[PW91] InAuSb₂ (space group P3m1, No. 156): DOS within ~0.2 eV of EF = 0.522 states/eV per atom, average vF = 6.507 10⁵ m/s
[WC] marcasite-type RuAs₂ (space group Pnnm, No. 58), +1% uniaxial strain along [010] (remark: without LO-TO splitting): highest optical phonon frequency at Γ = 296 1/cm